{"formula": "PbSb2Te4", "sg": "R-3m", "xc": "hybrid DFT (HSE06)", "computed bandgap [eV]": 0.48}
{"formula": "Ba2Ag2Te3", "sg": "C2/m, no. 12", "xc": "hybrid DFT (HSE06)", "computed bandgap [eV]": 1.92}
{"formula": "Te2Se", "sg": "P63mc, no. 186", "xc": "hybrid DFT (HSE06)", "computed bandgap [eV]": 0.83}
{"formula": "TlV5Se8", "sg": "Cm", "xc": "hybrid DFT (HSE06)", "computed bandgap [eV]": 0.83}